With HISS, we obtain for the (100) face of Cu2Ti [#63] (15.7 Å thick layer) an E_vac − E_F of 4.9 eV.
With HSE06, we obtain for the (110) face of La4SbSe2S [#74] (9.1 Å thick layer) (remark: doubtful: it includes the strain energy of another functional's geometry) a surface energy γ of 0.5 J m⁻².
Calculations on Pt3Fe2V [#123] with PBEsol yield a total magnetic moment per atom of 1.0 Bohr magnetons per atom.
With PET-OMAD-S (machine-learned potential), we obtain for Ta4Re3Ir [Pmmm] a Debye temperature from elastic constants of 314.8 K.